Calculated properties

Q: What does r2SCAN+D3(BJ)+SOC give for In2GaTeSe2 in Cm?
A: The electron effective mass is 0.14 m₀.